{"compound": "Pb2Cd2STe3", "space_group": "C2/m, #12", "method": "MACE-MPA-0 (machine-learned potential)", "remark": "without LO-TO splitting", "highest-frequency Γ mode without LO–TO splitting [cm-1]": 159}
{"compound": "SrZrN2", "space_group": "R-3m", "method": "SevenNet-0 (machine-learned potential)", "remark": "without LO-TO splitting", "highest-frequency Γ mode without LO–TO splitting [cm-1]": 572}
{"compound": "Sc3Co4Si4", "space_group": "Immm", "method": "PET-OMat-S (machine-learned potential)", "remark": "without LO-TO splitting", "highest-frequency Γ mode without LO–TO splitting [cm-1]": 407}
{"compound": "Cs2TlScCl6", "space_group": "P4/mmm, #123", "method": "PET-OMAD-S (machine-learned potential)", "remark": "without LO-TO splitting", "highest-frequency Γ mode without LO–TO splitting [cm-1]": 371}
{"compound": "C20H8N2S4", "space_group": "P21, #4", "system": "P = 1.5 GPa", "method": "PET-OMAD-S+D3(BJ) (machine-learned potential)", "remark": "without LO-TO splitting", "highest-frequency Γ mode without LO–TO splitting [cm-1]": 3154}
{"compound": "hcp elemental cadmium", "space_group": "P63/mmc, #194", "system": "P = 3 GPa", "method": "DFT (r2SCAN)", "remark": "without LO-TO splitting", "highest-frequency Γ mode without LO–TO splitting [cm-1]": 125}
{"compound": "InCuGa2Te4", "space_group": "I-42m, #121", "method": "PET-OMat-S (machine-learned potential)", "remark": "without LO-TO splitting", "highest-frequency Γ mode without LO–TO splitting [cm-1]": 153}
{"compound": "Ag4Ga4S6TeSe", "space_group": "P1, #1", "method": "PET-MAD-S 1.6 (machine-learned potential)", "remark": "without LO-TO splitting", "highest-frequency Γ mode without LO–TO splitting [cm-1]": 343}
{"compound": "AuPF6", "space_group": "Fm-3m, #225", "method": "SevenNet-l3i5 (machine-learned potential)", "remark": "without LO-TO splitting", "highest-frequency Γ mode without LO–TO splitting [cm-1]": 747}
{"compound": "Cu6SnGe", "space_group": "P4/mmm, #123", "method": "HISS", "remark": "without LO-TO splitting", "highest-frequency Γ mode without LO–TO splitting [cm-1]": 206}
{"compound": "Pd8In2SnPbSb4", "space_group": "Cmmm, #65", "method": "DFT (PBEsol)", "remark": "without LO-TO splitting", "highest-frequency Γ mode without LO–TO splitting [cm-1]": 189}
{"compound": "C3H9ISn", "space_group": "P21/m", "system": "at 1.5 GPa", "method": "PET-OMAD-S+D3(BJ) (machine-learned potential)", "remark": "without LO-TO splitting", "highest-frequency Γ mode without LO–TO splitting [cm-1]": 3099}
{"compound": "HgMg4Te5", "space_group": "R3m", "method": "PET-MAD-S 1.6 (machine-learned potential)", "remark": "without LO-TO splitting", "highest-frequency Γ mode without LO–TO splitting [cm-1]": 286}
{"compound": "IrNi3Ge2", "space_group": "P3m1, #156", "method": "PET-OMat-S (machine-learned potential)", "remark": "without LO-TO splitting", "highest-frequency Γ mode without LO–TO splitting [cm-1]": 294}
{"compound": "LaFAt2", "space_group": "R3m, #160", "method": "PET-MAD-S 1.6+D3(BJ) (machine-learned potential)", "remark": "without LO-TO splitting", "highest-frequency Γ mode without LO–TO splitting [cm-1]": 241}
{"compound": "ZnGa2SnN4", "space_group": "Pm, #6", "method": "DFT (PBEsol)", "remark": "without LO-TO splitting", "highest-frequency Γ mode without LO–TO splitting [cm-1]": 684}